Computed values

a mean-field microkinetic model on RPBE//rev-vdW-DF2 (worse than guessing on published processes) predicts that thermal NiSi ALD on the Ni/Si-terminated (111) face of NiSi with (η⁵-C5H5)Ni(NO) in the first half-cycle and SiH2Cl2 in the second (doses: 10 Pa for 2 s then 100 Pa for 10 s, with 5 s purges) (remark: this model missed its lab check; the model has no sink for the precursor's carbon, so any that stays limits growth; some by-products' volatility is assumed; saturation is unsure, as dense layers rebuild the surface; no growth of NiSi, with solid Si3N4 favoured; that may be false, as this functional puts deposition too far uphill) has a net growth per cycle of nickel at a deposition temperature of 100 °C of 0.00 atoms/nm², a net growth per cycle of silicon at a deposition temperature of 100 °C of 0.00 atoms/nm², a net growth per cycle of nickel at a deposition temperature of 200 °C of 0.00 atoms/nm² and a net growth per cycle of silicon at a deposition temperature of 200 °C of 0.00 atoms/nm². a mean-field microkinetic model on r2SCAN+rVV10//rev-vdW-DF2 (worse than guessing on published processes) predicts that thermal-mode ALD of NiSi2, step 1 Ni(CO)4, step 2 SiHCl3, step 3 H2, on the Si-terminated NiSi2(111) growth surface (doses: 10 Pa for 2 s then 100 Pa for 10 s then 100 Pa for 10 s, with 5 s purges) (remark: this model missed its lab check; growth from the precursor alone may be false; the model has no sink for the precursor's carbon, so any that stays limits growth; saturation is unsure, as dense layers rebuild the surface; unlimited, CVD-like growth from an endless supply of gas, off the film's composition) has a net growth per cycle of nickel at a deposition temperature of 300 °C of 1.1 atoms/nm², a net growth per cycle of silicon at a deposition temperature of 300 °C of 0.012 atoms/nm², a net growth per cycle of nickel at a deposition temperature of 400 °C of 4.6 atoms/nm² and a net growth per cycle of silicon at a deposition temperature of 400 °C of 0.26 atoms/nm². a mean-field microkinetic model on r2SCAN+rVV10//rev-vdW-DF2 (worse than guessing on published processes) gives thermal ALD of Ni2Si on Ni-terminated δ-Ni2Si(100) (axes b < a < c) from Ni(Me-amd)2, then SiH2Cl2 (doses: 10 Pa for 2 s then 100 Pa for 10 s, with 5 s purges, Me-amd: N,N'-dimethylacetamidinate) (remark: this model missed its lab check; growth from the precursor alone may be false; the precursor already loosens a ligand as it lands; the model has no sink for the precursor's carbon, so any that stays limits growth; some by-products' volatility is assumed; unlimited, CVD-like growth from an endless supply of gas, off the film's composition, with solid C favoured) a net growth per cycle of nickel at a deposition temperature of 200 °C of 15000 atoms/nm², a net growth per cycle of silicon at a deposition temperature of 200 °C of 31000 atoms/nm², a net growth per cycle of nickel at a deposition temperature of 300 °C of 130000 atoms/nm², a net growth per cycle of silicon at a deposition temperature of 300 °C of 260000 atoms/nm², a net growth per cycle of nickel at a deposition temperature of 400 °C of 130000 atoms/nm² and a net growth per cycle of silicon at a deposition temperature of 400 °C of 270000 atoms/nm².